DFT results

Compound; Symmetry; Case; Functional; Remark; Result
TiN (titanium nitride); Fm-3m; substitutional Sc on the Ti site at the coherent (111) twin boundary with the mirror plane on the cation layer; r²SCAN; -; "scandium Bader net charge at the nearest site to the fault plane 1.70 e; dNN(Sc), site closest to fault plane 2.204 Å; scandium Bader net charge away from the fault (bulk-like site) 1.78 e; dNN(Sc) far from the fault 2.159 Å; ΔV_rel at a site remote from the fault plane 3.1 Å^3"
one scandium atom on an unsupported 1H-phase NbS2 monolayer with one sulfur vacancy on the upper side; -; landing site for approach from below; rev-vdW-DF2; -; "Bader charge of Sc 1.57 e; Hirshfeld spin moment of Sc 0.00 μ_B; total magnetic moment 0 μ_B; closest Sc–S distance 2.33 Å; closest Sc–Nb distance 3.27 Å"
hydroxylated α-cristobalite SiO2(101) (single silanols, 4.9 OH/nm²); -; Sc atom (bonded to 11 C, and to O of the surface) of intact adsorbed ScCp3, adsorbate coverage of 0.61 per nm²; r²SCAN on r²SCAN+rVV10 geometries; partly dissociated, with a bond stretched by over 18%; "Bader atomic charge q(Sc) in the electronic ground state 1.80 e; atoms-in-molecules (AIM) charge on Sc with the core vacancy present and its charge counted 1.64 e; core-hole-induced increase in the adsorbate's Bader electron count (overestimates CT) 0.09"
one Sc atom on free-standing graphene with a six-atom hole (one ring) whose 6 rim atoms are replaced by O; -; where it lands; r²SCAN+rVV10; -; "Bader charge of Sc 1.06 e; closest Sc–O distance 2.40 Å"
Au (gold); Fm-3m; substitutional Sc on the Au site at the (111) intrinsic stacking fault; r²SCAN (VASP); -; "scandium Bader net charge at the nearest site to the fault plane 1.7 e; minimum Sc–Au separation for the site nearest the fault plane 2.900 Å; Sc off-site displacement (site nearest the fault plane) 0.01 Å; scandium Bader net charge away from the fault (bulk-like site) 1.7 e; d_min(Sc–Au) far from the fault 2.900 Å; distance of the Sc atom from its ideal site in the bulk-like region far from the fault 0.00 Å"
Cu (copper); Fm-3m; Cu-site Sc at the (111) ESF; r²SCAN; -; "scandium Bader net charge at the nearest site to the fault plane 1.51 e; dNN(Sc), site closest to fault plane 2.602 Å; scandium Bader net charge away from the fault (bulk-like site) 1.51 e; dNN(Sc) far from the fault 2.601 Å; ΔV_rel at a site remote from the fault plane 9.4 Å^3"
RuAl (ruthenium aluminide); Pm-3m; scandium on a ruthenium site at an antiphase domain boundary lying on (112), displacement vector 1/2[11-1], after lateral displacement from the ideal structure; r²SCAN; -; "scandium Bader net charge at the nearest site to the fault plane 1.41 e; dNN(Sc), site closest to fault plane 2.558 Å; scandium Bader net charge away from the fault (bulk-like site) 1.40 e; dNN(Sc) far from the fault 2.736 Å; ΔV_rel at a site remote from the fault plane 8.8 Å^3"
Al3Sc; Pm-3m; Sc on Al's site at the superlattice intrinsic stacking fault on (111), with a shift of 1/3[-1-12]; r²SCAN; -; "scandium Bader net charge at the nearest site to the fault plane 1.20 e; dNN(Sc), site closest to fault plane 2.861 Å; scandium Bader net charge away from the fault (bulk-like site) 1.21 e; dNN(Sc) far from the fault 2.905 Å; ΔV_rel at a site remote from the fault plane 11.5 Å^3"
interstitially incorporated Sc in amorphous SiO2; -; q = +1, ensemble mean over amorphous models, lowest-energy site in each; r²SCAN; a learned potential made the glass; "Bader charge of Sc 2.06 e; total magnetic moment 0 μ_B"
cubic scandium oxide; Ia-3; oxygen divacancy, net charge 0 e; r²SCAN; leaves out electrons in basins with no nucleus; "Sc Bader charge (mean of 2 atoms, 3.5 Å from defect centre) 1.90 e; O Bader charge (mean of 2 atoms, 3.9 Å from defect centre) -1.40 e; O Bader charge (mean of 2 atoms, 4.0 Å from defect centre) -1.40 e"
an extra Sc atom in amorphous Si3N4; -; charge +1, mean over cells; r²SCAN; a learned potential made the glass; "Bader charge of Sc at the transition state of migration 1.84 e; total spin magnetic moment at the top of the migration barrier 0 μ_B; shortest interatomic distance to Sc at the migration transition state 1.97 Å; strain energy of the glass at the transition state of migration 7.35 eV"
Mo (molybdenum); Im-3m; Sc_Mo at the unstable stacking fault along the 1/2[11-1] slip path on (112); r²SCAN; -; "scandium Bader net charge at the nearest site to the fault plane 1.37 e; dNN(Sc), site closest to fault plane 2.774 Å; scandium Bader net charge away from the fault (bulk-like site) 1.36 e; dNN(Sc) far from the fault 2.777 Å; ΔV_rel at a site remote from the fault plane 3.0 Å^3"
Sc/GaS monolayer with one upper-face S monovacancy (one Sc atom, no substrate); -; landing site for approach from below; r²SCAN+rVV10; -; "Bader charge of Sc 1.38 e; Hirshfeld spin moment of Sc 0.89 μ_B; total magnetic moment 1 μ_B; closest Sc–S distance 2.45 Å"
W (tungsten); Im-3m; Sc_W at the (112) CTB; r²SCAN; -; "scandium Bader net charge at the nearest site to the fault plane 1.43 e; dNN(Sc), site closest to fault plane 2.794 Å; scandium Bader net charge away from the fault (bulk-like site) 1.40 e; dNN(Sc) far from the fault 2.785 Å; ΔV_rel at a site remote from the fault plane 2.5 Å^3"
an extra Sc atom in hydrogenated amorphous silicon carbonitride (SiCN:H) with 39% H; -; charge 0, mean over cells' lowest sites; r²SCAN; the glass is a bond-switching model; "Bader charge of Sc 1.59 e; total magnetic moment 1 μ_B"
ZnTe (zinc telluride); F-43m; substitutional Sc on the Zn site at the (111) intrinsic stacking fault, net charge +1 e; r²SCAN; -; "scandium Bader net charge at the nearest site to the fault plane 1.68 e; dNN(Sc), site closest to fault plane 2.786 Å; scandium Bader net charge away from the fault (bulk-like site) 1.68 e; dNN(Sc) far from the fault 2.783 Å"